DFT results

A Co-for-Ga substitution in NaCl-type GaTe (1 in every 16 substituted) was studied in DFT-PBEsol, where its substitution energy E_sub equals 0.54 eV.

Within DFT (LDA), an Ag-for-Zn substitution in kesterite-type Cu₂ZnGeTe₄ (1 in every 5 substituted) (remark: doubtful: it includes the strain energy of another functional's geometry) is found to have a substitution energy E_sub of 0.77 eV.

Within PET-OMat-S (machine-learned potential), a Hf-for-Mo substitution in Mo₃Ir in Pm3̄n (1 in every 24 substituted) is found to have a substitution energy E_sub of -0.51 eV.

Within PET-OMat-S (machine-learned potential), a Zn-for-Fe substitution in Fe₂PtPdSi₂ in P4mm (1 in every 8 substituted) is found to have a substitution energy E_sub of 0.66 eV.

Within DFT-PBEsol, a Ti-for-Si substitution in TaSi₂ in P3₂12 (1 in every 18 substituted) is found to have a substitution energy E_sub of 1.10 eV.

A Sb-for-P substitution (site 1 of 2) in NaYP₂O₇ in P2₁ (1 in every 8 substituted) was studied in vdW-DF-cx (remark: doubtful: it includes the strain energy of another functional's geometry), where its substitution energy E_sub equals 5.33 eV.

Within r2SCAN+SOC, a Cu-for-Ga substitution in Sc₃NiGa₂Al₃ in P31m (1 in every 6 substituted) is found to have a substitution energy E_sub of 0.82 eV.

P substituting for S (site 1 of 2) in In8TeS2Se5 in P3m1 (1 in 6) was studied in r2SCAN+rVV10 (remark: doubtful: it includes the strain energy of another functional's geometry), where its substitution energy E_sub equals 1.93 eV.

Within DFT-r2SCAN, a Lu-for-Sc substitution in wolframite-type ScTaO₄ in P2/c (1 in every 4 substituted) is found to have a substitution energy E_sub of -0.10 eV.

A Pb-for-Sn substitution in HfZrSn in P4/nmm (1 in every 8 substituted) was studied in WC (remark: doubtful: it includes the strain energy of another functional's geometry), where its substitution energy E_sub equals 0.87 eV.

Within DFT (LDA), a Sn-for-As substitution in Tl₂BiAsTe₄ in P2/m (1 in every 4 substituted) (remark: doubtful: it includes the strain energy of another functional's geometry) is found to have a substitution energy E_sub of -0.59 eV.

A Ga-for-B substitution in Ta₂FeB₂ in P4/mbm (1 in every 12 substituted) was studied in DFT-r2SCAN, where its substitution energy E_sub equals 2.76 eV.